Calculated properties

Crystal  Symmetry  Case  Functional  Result
ZnSnF6  R-3  (01-12) surface, ending in half a plane of F over 2 F and ZnSn  r2SCAN meta-GGA  outer atoms move out from slab middle (F) 0.06 Å
GdFeO3-type barium zirconium trisulfide (001)  -  terminated by 2 S, with S beneath  r2SCAN+rVV10  outer atoms move out from slab middle (S) -0.11 Å
In3 N2 Y7 (010)  Cmmm  Y-terminated, with In beneath  r2SCAN meta-GGA  outer atoms move out from slab middle (Y) -0.02 Å
Ni2 O8 Te3 (001)  C2/c  O-terminated, with Te beneath  r2SCAN+U  outer atoms move out from slab middle (O) -0.14 Å
Mo1 N4 Ti3 (110)  Pm3̄m  terminated by half a plane of Ti₂N₂, with TiMoN₂ beneath  r2SCAN meta-GGA  outer atoms move out from slab middle (Ti) -0.22 Å; outer atoms move out from slab middle (N) 0.04 Å
Zr2CN  P4/mmm  (110) surface, ending in Zr2CN over Zr2CN  r2SCAN meta-GGA  outer atoms move out from slab middle (Zr) -0.11 Å; outer atoms move out from slab middle (C) 0.04 Å; outer atoms move out from slab middle (N) -0.07 Å
C₃H₁₂NNaO₈P₂ (001)  P1̄  H-terminated, with O (out of HO), H (out of HO), HO and 2 H beneath  r2SCAN+rVV10  outer atoms move out from slab middle (H) -0.16 Å
α-PdBi₂ (100)  C2/m  Bi-terminated, with Bi and Pd beneath  r2SCAN meta-GGA  outer atoms move out from slab middle (Bi) -0.13 Å
Cu (copper)  R3̄m  (011̄2) facet, terminated by half a plane of Cu, with Cu and Cu beneath  r2SCAN meta-GGA  outer atoms move out from slab middle (Cu) -0.14 Å
F9 Pd1 Pt2 (101)  C2  PtF₂-terminated, with F beneath  r2SCAN meta-GGA  outer atoms move out from slab middle (Pt) -0.75 Å
Bi1 K1 P2 S7 (100)  P2₁/c  S-terminated, with S and BiS beneath  r2SCAN+rVV10  outer atoms move out from slab middle (S) 0.03 Å
BaY2CuO5  Pnma  (100) surface, ending in YO2 over BaO  r2SCAN meta-GGA  outer atoms move out from slab middle (Y) -0.24 Å; outer atoms move out from slab middle (O) -0.11 Å
Y6Co2Ga  Immm  (101) surface, ending in half a plane of Ga over YCo  r2SCAN meta-GGA  outer atoms move out from slab middle (Ga) -0.58 Å
Gd1 Na1 O2 (100)  I4₁/amd  Gd1 Na1 O2-terminated, with Gd1 Na1 O2 beneath  r2SCAN meta-GGA  outer atoms move out from slab middle (Na) 0.10 Å; outer atoms move out from slab middle (Gd) -0.10 Å; outer atoms move out from slab middle (O) -0.04 Å
S3 Sb4 Se3 (010)  Pmc2₁  S-terminated, with Sb, S, Se and Sb beneath  r2SCAN+rVV10  outer atoms move out from slab middle (S) 0.07 Å
B4 S7 Sn1 (100)  Pmn2₁  terminated by half a plane of SnS, with BS₂ beneath  r2SCAN meta-GGA  outer atoms move out from slab middle (Sn) -0.02 Å; outer atoms move out from slab middle (S) 0.11 Å